Computed values

Compound, Case, Method, Remark, Result
"unpassivated, adsorbate-free p(2x2) Si0.5Ge0.5(100) with buckled surface dimers", "reaction PH2(tBu) → PH(tBu)* + H* (PH2(tBu) = (tert-butyl)phosphine), 1.22 nm² cell", r2SCAN+rVV10, one random arrangement of the alloy, P-Si distance at the transition state (a bond that the reaction forms) 2.27 Å; H-Ge distance at the transition state (a bond that the reaction forms) 1.93 Å; P-H distance at the transition state (a bond that the reaction breaks) 1.65 Å; lower bound on the transition state's imaginary frequency 789 cm-1; zero-point correction to the transition-state energy (relative to the separated reactants) -0.05 eV
Si(001)-(2×1):H with non-rebonded SB steps, "reaction PH3(g) + H* → PH2* + H2(g) (exchange with a surface group; the two bonds swap partners) at a surface Si atom at a step's edge, 4.73 nm² cell", r2SCAN+rVV10, -, P-Si distance at the transition state (a bond that the reaction forms) 2.28 Å; H-H distance at the transition state (a bond that the reaction forms) 1.33 Å; P-H distance at the transition state (a bond that the reaction breaks) 1.50 Å; Si-H distance at the transition state (a bond that the reaction breaks) 1.83 Å; lower bound on the transition state's imaginary frequency 1304 cm-1